{"formula": "trigonal CsYMnBr6", "sg": "P312", "xc": "PBEsol", "net magnetic moment μ [μ_B/atom]": 0.56}